Computed values

Compound, Case, Method, Remark, "ε(0/-1) − E_VBM, 4H-SiC [eV]"
threefold-coordinated Si atom (C_3≡Si•) near the interface of SiO2 on polar 4H-SiC faces, "d = 0.8 Å into 4H-SiC, interface 1: SiO2/Si-face 4H-SiC(0001)", DFT-r2SCAN, one site in one model; one charge is only metastable; the same calculation in HSE06 failed its lab check, 2.67